{"formula": "amorphous Al2O3 on an amorphous InGaZn4O7 substrate", "case": "Al atom (bonded to 5 O at 1.80 to 1.92 Å; 2.3 Å from the defect's centre; 2.1 Å into the amorphous Al2O3 from the interface) at an O vacancy with added F (charge +1; 2.1 Å into the amorphous Al2O3 from the interface) in a stack", "xc": "HSE06 ΔSCF", "remark": "atoms' shifts narrowly missed their lab check; one small model of the interface; the frozen core made Al's shifts 12% off in test molecules", "Al 2p core-level shift (CLS) referenced to the same atom in the defect-free cell [eV]": 0.59}
{"formula": "aqueous cleavage of the Si-C bond of Si(OH)3-C2H5 (a cluster model of a low-k film, as made or after a plasma) by acid hydrolysis with H3O⁺", "case": "3 further explicit waters, etchant at 1 mol/L, dissociative path", "xc": "ωB97M-V/SMD//B3LYP-D4", "remark": "this method missed its lab check; the change with temperature is unreliable; probably too high, as the hydronium must stay beside the bond", "free energy of activation ΔG_act (80 °C, max. rise from reactants or any prior minimum) [kJ mol⁻¹]": 181.9, "log10 of the reaction rate per bond in 1/s from the Eyring equation at 80 °C with 1 M etchant": -14.0, "free energy of activation ΔG_act (160 °C, max. rise from reactants or any prior minimum) [kJ mol⁻¹]": 197.5, "log10 of the reaction rate per bond in 1/s from the Eyring equation at 160 °C with 1 M etchant": -10.9}
{"formula": "O2Si", "sg": "P4_12_12, #92", "case": "α-cristobalite structure, in shear on (001) along [010], other stresses relaxed", "xc": "r2SCAN meta-GGA", "length of the most stretched Si–O bond at 0% shear strain [Å]": 1.614, "length of the most stretched Si–O bond at 1.4% shear strain [Å]": 1.616, "length of the most stretched Si–O bond at 2.4% shear strain [Å]": 1.619, "length of the most stretched Si–O bond at 3% shear strain [Å]": 1.620, "length of the most stretched Si–O bond at 3.5% shear strain [Å]": 1.621, "length of the most stretched Si–O bond at 4.4% shear strain [Å]": 1.622}
{"formula": "surface reaction NH2(a) → NH(a) + H(a) on Ru(10-15) at a pre-existing NH coverage of 8.9 nm⁻²", "case": "1.35 nm² cell", "xc": "optB88-vdW//rev-vdW-DF2", "remark": "the same calculation in rev-vdW-DF2 missed its lab check on clean surfaces' barriers; the layer rearranges into a higher form than its reference, and a lower one may exist", "transition-state energy relative to the separately adsorbed products [eV]": 1.22}
{"formula": "gas-phase fragmentation [SbCl2(NiPr2)]⁺ → [SbCl2]⁺ + NiPr2", "xc": "ωB97M-V//ωB97X-D3(BJ)", "remark": "not checked against measurements; the ion is at best metastable", "energy change on dissociation at 0 K [eV]": 2.96}
{"formula": "α-Al2O3", "sg": "R-3c", "case": "Ir on Al's site, charge -3, spin 1/2, about C1 symmetry, nucleus: O with 3 Al at 1.78 to 1.88 Å, 2.55 Å from the atom with the most spin", "xc": "HSE06 hybrid DFT", "remark": "this charge is never the stable one", "principal component of A(¹⁷O) with the smallest absolute value [MHz]": -12.6, "intermediate-magnitude principal value of the ¹⁷O hyperfine tensor [MHz]": -12.8, "largest-magnitude principal value of the ¹⁷O hyperfine tensor [MHz]": -22.5, "core spin-polarisation contribution to A_iso(¹⁷O) [MHz]": 2.10}
{"formula": "wurtzite AlN", "sg": "P63mc", "case": "Be on Al's site next to a vacancy of N, charge +1, spin 1/2, about Cs symmetry, nucleus: Al with 3 N at 1.82 to 1.83 Å, 3.45 Å from the atom with the most spin", "xc": "DD-PBE0 on HSE06 geometries", "²⁷Al nuclear quadrupole coupling constant (NQCC) [MHz]": 27.4, "spin density integrated over the atom's Voronoi cell [electrons]": 0.145}
{"formula": "ceria (CeO2)", "sg": "Fm-3m", "case": "Au on Ce's site", "xc": "HSE06 hybrid DFT", "remark": "spin-orbit coupling matters here, and is left out; less sure for a partly filled d or f shell; r2SCAN misplaces the host's 4f levels; a lower state may be missing; the host's gap may be too narrow", "(-3/-1) transition level above the valence band [eV]": 3.13, "(-3/-1) transition level below the conduction band [eV]": 0.50}
{"formula": "HBr-adsorbed Cu2O(111) (surface density 7.3 HBr nm⁻², no preadsorbed species)", "case": "1.24 nm² cell", "xc": "r²SCAN+rVV10", "remark": "a rebuilt layer, which a real surface needn't reach; from a provisional projection", "average ICOHP of the intact O–Cu back bonds before surface modification (lifted surface O bonded to 2 added H) [eV]": -3.28, "ICOHP on the modified surface averaged over the intact backbonds to Cu neighbors of a raised surface O bearing 2 added H [eV]": -1.33}
{"formula": "reactant complex of the gas-phase ligand exchange Co(tmeda)Cl2 + Al(C2H5)3 → Co(tmeda)(C2H5)Cl + Al(C2H5)2Cl", "case": "quartet; tmeda: tetramethylethylenediamine", "xc": "r²SCAN-D4//ωB97X-D3(BJ)", "remark": "not checked against measurements", "298 K enthalpy referenced to the isolated reactants [kJ mol⁻¹]": -79.1}
{"formula": "vapor-phase conversion of IrCl(CO)3 into Ir(C2H5)ClI(CO)3 via CH3CH2I oxidative addition", "xc": "r²SCAN-D4//ωB97X-D3(BJ)", "remark": "the same calculation in ωB97M-V missed its lab check on transition metals' reaction enthalpies", "reaction enthalpy ΔH_r (298 K) [kJ mol⁻¹]": -50.7}
{"formula": "clean GaN(0001) with N adatoms, strained by −1.5% in its plane", "case": "reaction 2 N (adatoms) → N2(g) (desorption of a group V dimer) at two adatoms in neighbouring hollows (bare N and bare N), not counting the cost of moving one adatom there from the 2×2 pattern, 1.02 nm² cell", "xc": "r²SCAN+rVV10", "remark": "not checked against measurements", "energy of reaction to the separated products [eV]": 0.06}
{"formula": "shorted metal-ferroelectric-metal structure of Pca2_1 Hf0.5Zr0.5O2(001) with O-terminated IrO2(100) as top and bottom electrodes", "case": "8 cation planes thick, ordered alloy, rutile IrO2 strained to fit the film, abrupt single-domain model, polarization counted from cubic fluorite, with 1/2 O removed for each outermost cation at its top interface, polarized toward the top interface", "xc": "LDA on r²SCAN+rVV10 geometries", "remark": "not checked against measurements; an electrode reconstructed; the film became distorted at an interface; the reference film became distorted at an interface; includes any change in the interface's reconstruction", "ΔE vs. stoichiometric interface (ref. O2, 0 K, no correction) [eV per O removed]": 3.39}
{"formula": "H2C2O4-mediated scission of the W–O bond of the WO3 cluster model WO2(OH)-OWO2OH in water", "case": "3 further explicit waters, etchant at 1 mol/L, an alternative to the lowest path found, a path on which the metal first binds the new group", "xc": "LC-ωPBE-D3(BJ)/SMD//B3LYP-D4", "remark": "this method missed its lab check; rough, as a constrained structure stands in for a saddle; the metal has fewer neighbors than in many solids, so may react far more easily than its film; the metal may hold too few waters; ωB97M-V's barriers on metals are below measured ones; forms with a further bridge, which can be much lower, were left out", "free energy of activation ΔG_act (25 °C, max. rise from reactants or any prior minimum) [kJ mol⁻¹]": 47.3}
{"formula": "beta-Ga2O3", "sg": "C2/m, #12", "case": "beryllium–beryllium complex (Be_Ga–Be_Ga), charge -1, spin 1/2, on the Ga site with 4 O at a mean 1.84 Å and the Ga site with 4 O at a mean 1.84 Å, about Cs symmetry, nucleus: Be with 4 O at 1.64 to 1.81 Å, part of the defect, 1.81 Å from the atom with the most spin, mean of 2 alike", "xc": "HSE06 hybrid DFT", "principal hyperfine value of Be-9, smallest in magnitude [MHz]": 0.70, "principal ⁹Be hyperfine coupling of middle magnitude [MHz]": 4.16, "principal hyperfine value of Be-9, largest in magnitude [MHz]": 4.57}
{"formula": "hydroxylated (0001) surface of hexagonal La2O3 with 10.0 OH groups per square nanometer", "case": "band of the O-H stretch of hydrogen-bonded OH bonded to two La and Mo (one mode per cell) at the reacting site after the step O-H* + MoO2Cl2 → O-MoO2Cl* + HCl, 1.2 nm² cell", "xc": "DFT (PBEsol)", "remark": "not checked against measurements; one of several forms of this termination; the product may have lower forms; rough, from few k-points", "in-plane IR intensity per cell (x + y) [km/mol]": 1300}